cubic Zr3ScN4 (Pm-3m), (1 0 0) face; the study of adsorption in HSE06 (starting from r2SCAN's structures) (remark: on one of two sides that nearly tie); energy of adsorption of CO from the Heyd–Scuseria–Ernzerhof (HSE06) functional -0.854 eV
ZrTi5N2 (P3m1), (0001) surface; the study of adsorption in HSE06 (starting from r2SCAN's structures); energy of adsorption of CO from the Heyd–Scuseria–Ernzerhof (HSE06) functional -4.374 eV
hexagonal ZnTi3B4 (P-6m2), (0001) face; the study of adsorption in HSE06 (starting from r2SCAN's structures); energy of adsorption of CO from the Heyd–Scuseria–Ernzerhof (HSE06) functional -3.372 eV
rhombohedral HoSbTe3 (R3m), (11-20) face; the study of adsorption in HSE06 (starting from r2SCAN+rVV10's structures); energy of adsorption of CO from the Heyd–Scuseria–Ernzerhof (HSE06) functional -0.55 eV
AgCd2InS4 (Cm), (010) surface; the study of adsorption in HSE06 (starting from r2SCAN's structures); energy of adsorption of CO from the Heyd–Scuseria–Ernzerhof (HSE06) functional -0.27 eV
tetragonal SnHgTl2Te4 (I-42m), (1 1 0) face; the study of adsorption in HSE06 (starting from r2SCAN+rVV10's structures); energy of adsorption of CO from the Heyd–Scuseria–Ernzerhof (HSE06) functional -0.03 eV
cubic double perovskite MoCaBa2O6, (1 1 1) face, slab: large; the study of adsorption in HSE06 (starting from r2SCAN's structures); energy of adsorption of CO from the Heyd–Scuseria–Ernzerhof (HSE06) functional -1.39 eV
tetragonal ZrHf4C4 (I4/m), (0 0 1) face; the study of adsorption in HSE06 (starting from r2SCAN's structures); energy of adsorption of CO from the Heyd–Scuseria–Ernzerhof (HSE06) functional -3.052 eV
tetragonal BaC4O4 (I4/mcm), (1 0 0) face; the study of adsorption in HSE06 (starting from r2SCAN+rVV10's structures); energy of adsorption of CO from the Heyd–Scuseria–Ernzerhof (HSE06) functional -0.65 eV
DyRhBi (P-62m), (11-21) surface; the study of adsorption in HSE06 (starting from r2SCAN's structures) (remark: on one of two sides that nearly tie); energy of adsorption of CO from the Heyd–Scuseria–Ernzerhof (HSE06) functional -1.865 eV; atomic hydrogen adsorption energy minus CO adsorption energy with the HSE06 hybrid functional 1.23 eV
orthorhombic ZnK2Te2 (Ibam), (0 1 0) face; the study of adsorption in HSE06 (starting from r2SCAN+rVV10's structures); energy of adsorption of CO from the Heyd–Scuseria–Ernzerhof (HSE06) functional -0.12 eV
orthorhombic ordered ZnTe0.8S0.2 (Imm2), (1 0 0) face; the study of adsorption in HSE06 (starting from r2SCAN's structures); energy of adsorption of CO from the Heyd–Scuseria–Ernzerhof (HSE06) functional -0.22 eV